Computed values

| formula | space group | theory | surface energy [J m⁻²] | WF [eV] |
|---|---|---|---|---|
| LiIr | P-6m2 | r²SCAN, for its lowest face | 1.43 | 1.97 |
| NaSrBiI2 | P4/nmm | r²SCAN+rVV10, for its lowest face | 0.18 | 3.79 |
| TlPbTe2Cl2 | P4mm | r²SCAN+rVV10, for its lowest face | 0.24 | 4.26 |
| scandium dichloride (ScCl2) | P-3m1 | r²SCAN+rVV10, for its lowest face | 0.12 | 3.50 |